First-principles data

TiMo (Pmm2, #25) by r2SCAN+rVV10 (remark: doubtful: it includes the strain energy of another functional's geometry) -> formation energy -0.08 eV/atom